First-principles data

Task: estimate the HISS result for PtAu (#194).
Answer: calculated energy gap 0.00 eV
In the lab, Au0.5Pt0.5 (alloy) shows a band gap of 0 eV (metallic, no gap).

Q: What does vdW-DF give for the (100) MoIr4Cu3Al4 surface (#5) (8.1 Å thick film)?
A: The calculated energy gap is 0.00 eV.

Task: estimate the vdW-DF3-opt2 result for the (100) MgTaGe surface (#129) (11.9 Å thick film).
Answer: calculated energy gap 0.00 eV

Task: estimate the r2SCAN+D3(BJ)-ATM result for the (001) ZrPdGe surface (#62) (7.7 Å thick film).
Answer: calculated energy gap 0.00 eV

Task: estimate the HISS result for the (010) SrSn2Te3 surface (#12) (13.7 Å thick film).
Answer: calculated energy gap 0.49 eV

Q: What does HSEsol give for the (100) CdZn4SeTe4 surface (#44) (4.3 Å thick film)?
A: The calculated energy gap is 3.09 eV.

Task: estimate the r²SCAN result for the (010) BaMgO2 surface (#62) (6.9 Å thick film) (remark: doubtful: the cells may differ in a second way, such as a distortion that only some of them made, so their differences needn't come from the stated change).
Answer: calculated energy gap 2.65 eV

Q: What does HSE give for the (110) Ir2Co3 surface (#139) (7.5 Å thick film)?
A: The calculated energy gap is 0.00 eV.